## cubic TaRhCoZn (space group #216)
BLYP results
net magnetization: 0.2 Bohr magnetons per atom

## cubic SrLaCoH6 (space group #216), (110)-oriented surface, 5.1 Å film
DFT-PBEsol results
net magnetization: 0.1 Bohr magnetons per atom

## Co2Pt2Ni5 (space group C2/m)
r2SCAN+rVV10 results
net magnetization: 0.9 Bohr magnetons per atom

## orthorhombic Co4Ni (space group #71), (001)-oriented surface, 18.3 Å film
GAM results
net magnetization: 1.6 Bohr magnetons per atom

## DySe (space group Fm-3m)
HISS results
net magnetization: 2.0 Bohr magnetons per atom

## orthorhombic MnCoGe, (001)-oriented surface, 14.0 Å film
DFT-PBEsol results
net magnetization: 1.2 Bohr magnetons per atom

## Fe3Co3Pt2Ni2 (space group P4mm), (110) surface, 3.9 Å film
DFT-PBEsol results
net magnetization: 1.6 Bohr magnetons per atom

## monoclinic Co2Cu5 (space group #12)
vdW-DF-cx results
net magnetization: 0.4 Bohr magnetons per atom

## tetragonal Hf2Ir2Co2ZnIn (space group #115)
TASK results
net magnetization: 0.2 Bohr magnetons per atom

## Fe4Pt2Pd2Ni, (100)-oriented slab, about 11 Å thick (on the ordered crystal's own axes), with Mn for the outermost Pd
DFT-PBEsol results
net magnetization: 1.9 Bohr magnetons per atom

## Ru3Co2Ni2 (space group Cm), (010) surface, 3.9 Å film
DFT-PBEsol results
net magnetization: 0.4 Bohr magnetons per atom

## cubic RbUO3 (space group #221)
DFT (LDA) results
net magnetization: 0.2 Bohr magnetons per atom

## rhombohedral CoNiCu2 (space group #160), (11-20)-oriented surface, 5.0 Å film
DFT-PBEsol results
net magnetization: 0.6 Bohr magnetons per atom

## tetragonal RuCo2GeSi2 (space group #99), (110)-oriented surface, 4.1 Å film
DFT-HSE06 results
net magnetization: 0.4 Bohr magnetons per atom

## ScCoPtGa (space group F-43m), (110) surface, 4.3 Å film
DFT-PBEsol results
net magnetization: 0.0 Bohr magnetons per atom

## monoclinic MnGeS4 (space group #12), nanosheet, 1 layer
DFT-HSE06 results
net magnetization: 0.5 Bohr magnetons per atom

## tetragonal Ti3CoPd2 (space group #123), (101)-oriented surface, 10.8 Å film
DFT-PBEsol results
net magnetization: 0.0 Bohr magnetons per atom

## trigonal NiAgCu4 (space group #164), (11-20)-oriented surface, 7.8 Å film
DFT-PBEsol results
net magnetization: 0.0 Bohr magnetons per atom

## orthorhombic ordered MnMo0.5W0.5PtNi (space group #69)
DFT-r2SCAN results
remark: doubtful
net magnetization: 0.3 Bohr magnetons per atom

## hexagonal Cr4AlGeC2 (space group #187), (11-20)-oriented surface, 5.7 Å film
DFT-r2SCAN results
net magnetization: 0.9 Bohr magnetons per atom

## RuB, (11-20)-oriented slab, about 7 Å thick, with Fe for the outermost Ru
DFT-PBEsol results
net magnetization: 0.4 Bohr magnetons per atom

## FeNi5Ga2 (space group I4/mmm)
DFT-PBEsol results
net magnetization: 0.5 Bohr magnetons per atom

## tetragonal Fe2Ge (space group #139), (101)-oriented surface, 11.3 Å film
DFT-PBEsol results
net magnetization: 1.5 Bohr magnetons per atom

## PtFeO2, (11-20) film, about 8 Å thick (on the ordered crystal's own axes), with Ni for the outermost Fe
DFT-r2SCAN results
remark: doubtful: the cells may be in different spin or electronic states, so their differences needn't come from the stated change
net magnetization: 0.8 Bohr magnetons per atom